DFT results

HSE06 run on PtSnS (P213, No. 198) finished: valence-band N_v*K* at the HSE06 level = 6.6, HSE06 hole effective mass along the lightest direction = 0.36 m_e, maximum effective mass of holes over all directions with the HSE06 hybrid functional = 0.36 m_e, HSE06 minimum direct VB1–VB2 splitting near the VBM = 0.31 eV, assured hole Fermi surface complexity factor (HSE06) = 6.6, assured m*_DOS,h (HSE06) = 1.26 m_e
optB86b-vdW run on BiOS (Cmce, No. 64) finished: ρ_calc = 7.75 g/cm^3
r2SCAN+rVV10 run on Y4ZrN5 (I4/m) finished: degree of elongation of the equilibrium particle shape = 1, particle flatness (Wulff model) = 1.03, Wulff-averaged surface energy = 1.43 J m⁻², E_form (5 nm NP) = -1.861 eV per atom, sphericity (Wulff construction) = 0.81
r2SCAN run on LaSc2Si4 (Immm, No. 71) finished: ΔE_f = -0.76 eV per atom